AlBN2 (P-6m2), pressure: 6 GPa / PW91 / CBM effective mass 0.53 m_0
BiSbO4 (Cmmm), +1.6% biaxial strain in the (001) plane / PBEsol / CBM effective mass 0.71 m_0
SnWO5 (Pmm2) / PBE / CBM effective mass 0.49 m_0
Mg2SnGeO6 (R3) / revPBE / CBM effective mass 0.31 m_0
ScGa2AlO6 (R3) / PBEsol / CBM effective mass 0.37 m_0
Pb3SSeTe (P3m1) / LDA / CBM effective mass 0.13 m_0
MgAl2ZrO6 (P4/mmm) / PW91 / CBM effective mass 0.69 m_0
MgZnO2 (Cm), (010) biaxial strain, ε = +2% / PBEsol / CBM effective mass 0.26 m_0